First-principles data

compound  space group  system  functional  remark  result
Ta3Nb4  I4/mmm  -1.6% biaxial strain in the (001) plane  r²SCAN+SOC  -  density of states within about 0.2 eV of the Fermi level 1.399 states/eV per atom; energy relative to the unstrained cell 6.274 meV/atom; mean in-plane stress, positive in tension -3.694 GPa
MoN$_5$Ta$_2$W$_2$  P3m1  ε_[0001] = +0.8%, uniaxial  DFT-LDA  -  density of states within about 0.2 eV of the Fermi level 0.402 states/eV per atom; energy relative to the unstrained cell 1.139 meV/atom; uniaxial stress, positive in tension 4.825 GPa
AgBiMg  F-43m  external pressure of 3 GPa  r2SCAN meta-GGA  -  density of states within about 0.2 eV of the Fermi level 0.163 states/eV per atom; mean Fermi velocity 8.436 10⁵ m/s
Ag$_2$LaZn$_4$  I4/mmm  -  HSEsol+SOC  -  density of states within about 0.2 eV of the Fermi level 0.270 states/eV per atom
Al$_2$Y$_3$Zn  P4/mmm  using the Sc$_3$ZnAl$_2$ cell parameters  r²SCAN+rVV10+SOC  -  density of states within about 0.2 eV of the Fermi level 0.396 states/eV per atom
ordered Zr$_{0.5}$Ti$_{0.5}$B$_2$  P6/mmm  -  HSEsol+SOC  -  density of states within about 0.2 eV of the Fermi level 0.112 states/eV per atom
CoFePbTa  F-43m  -  r2SCAN meta-GGA  -  density of states within about 0.2 eV of the Fermi level 0.448 states/eV per atom; mean Fermi velocity 2.894 10⁵ m/s; spin polarisation near the Fermi level -14.56 %; largest spin moment on one atom 1.564 μB
TiRh2Ni  P4/mmm  -  r2SCAN meta-GGA  -  density of states within about 0.2 eV of the Fermi level 0.859 states/eV per atom; mean Fermi velocity 3.518 10⁵ m/s
CrMo$_3$  Immm  (001) in-plane biaxial strain of +1%  DFT-LDA  -  density of states within about 0.2 eV of the Fermi level 0.696 states/eV per atom; mean Fermi velocity 5.866 10⁵ m/s
AsPRh$_3$  I2$_1$2$_1$2$_1$  -  GGA-PBEsol  -  density of states within about 0.2 eV of the Fermi level 0.500 states/eV per atom
Ga$_2$Ge$_2$Sr  P-3m1  -  HSE06 hybrid DFT  -  density of states within about 0.2 eV of the Fermi level 0.104 states/eV per atom
Au$_3$Sr  R-3m  -  DFT-LDA  -  density of states within about 0.2 eV of the Fermi level 0.317 states/eV per atom; mean Fermi velocity 7.727 10⁵ m/s
P$_2$ScTiV$_2$  I4mm  using the ScZrV$_2$P$_2$ cell parameters  OFR2  -  density of states within about 0.2 eV of the Fermi level 0.417 states/eV per atom
AuNTi$_3$  Pm-3m  -  r²SCAN+D3(BJ)-ATM  -  density of states within about 0.2 eV of the Fermi level 0.726 states/eV per atom; spin polarisation near the Fermi level 57.25 %; largest spin moment on one atom 0.250 μB
LaNiSiN  P4/nmm  -  GGA-PBEsol  -  density of states within about 0.2 eV of the Fermi level 0.490 states/eV per atom; shear modulus (Hill average) 71.00 GPa; Young's modulus (Hill average) 184.1 GPa; elastic constant C11 213.2 GPa; elastic constant C12 107.7 GPa; elastic constant C13 110.5 GPa
AgPdRhZn  F-43m  -  r2SCAN meta-GGA  -  density of states within about 0.2 eV of the Fermi level 0.820 states/eV per atom; mean Fermi velocity 2.776 10⁵ m/s
MnFeAl2  P4/mmm  +2% biaxial strain in the (100) plane  r2SCAN meta-GGA  -  density of states within about 0.2 eV of the Fermi level 0.764 states/eV per atom; mean Fermi velocity 3.449 10⁵ m/s; spin polarisation near the Fermi level -36.45 %; largest spin moment on one atom 3.209 μB; energy relative to the unstrained cell 22.41 meV/atom; mean in-plane stress, positive in tension -3.867 GPa
NbAu2  P6/mmm  -  GGA-PBEsol  -  density of states within about 0.2 eV of the Fermi level 0.315 states/eV per atom; mean Fermi velocity 6.230 10⁵ m/s
lutetium monosilicide (LuSi)  Cmcm  using the ScSi cell parameters  r2SCAN meta-GGA  -  density of states within about 0.2 eV of the Fermi level 0.404 states/eV per atom; mean Fermi velocity 5.472 10⁵ m/s; Drude plasma energy (mean over directions) 4.432 eV; resistivity times mean free path, ρλ (mean over directions) 15.03 10⁻¹⁶ Ω m²
AlNiSc  P-62m  -  r²SCAN+rVV10  -  density of states within about 0.2 eV of the Fermi level 0.755 states/eV per atom
CuGePSe  R3m  using the CuGePS cell parameters  GGA-PBEsol  -  density of states within about 0.2 eV of the Fermi level 0.167 states/eV per atom; mean Fermi velocity 4.299 10⁵ m/s
PtCu2  Cmcm  -  WC  -  density of states within about 0.2 eV of the Fermi level 0.373 states/eV per atom
Bi$_3$SbTl$_4$  P-43m  -  r2SCAN meta-GGA  -  density of states within about 0.2 eV of the Fermi level 0.156 states/eV per atom
Mn3N  P6322  -  PBEsol+SOC  not the ground state  density of states within about 0.2 eV of the Fermi level 1.273 states/eV per atom; largest spin moment on one atom 0.845 μB; largest orbital moment on one atom, in size 0.008 μB